r2SCAN gives Ta2AuC [No. 194] a resistivity times mean free path along worst axis of 12.7 ×10⁻¹⁶ Ω m².

r2SCAN predicts that PrNi2Sb2 [No. 129] has a colour CIELAB (L*) of 77, a colour CIELAB (a*) of -1, a colour CIELAB (b*) of 5 and a colour CIELAB (C*) of 5.

HSE06 predicts that Ba2PdH2S10O34 [No. 2] has a theoretical least direct gap of 3.83 eV and a theoretical band gap with spin-orbit coupling of 3.80 eV.

r2SCAN+rVV10 shifted to the HSE06 gap predicts that TlBa2BiS5 [No. 36] has a refractive index at long wavelengths of 2.68, an electronic permittivity of 7.18, a refractive index at 589 nm of 3.02, a birefringence at long wavelengths of 0.189, a birefringence at 589 nm of 0.375 and an onset of direct absorption at 1 per μm of 1.79 eV.

r2SCAN gives Ba4Mg3H14 [P-62m] a mean Bader basin volume (Ba) of 26.7 Å³, a mean Bader basin volume (Mg) of 6.4 Å³ and a mean Bader basin volume (H) of 13.5 Å³.

r2SCAN predicts that Mg4Pd15Cu [No. 123] has an energy of formation of -0.38 eV per atom.

r2SCAN+rVV10 gives RbTl3Br8 [No. 12] a distance to the next valence band of 0.26 eV.

r2SCAN+rVV10 gives C3H3N5O4 [No. 14] an energy above hull of 630 meV/atom, a cohesive energy of 4.45 eV/atom and a density of 1.89 g/cm³.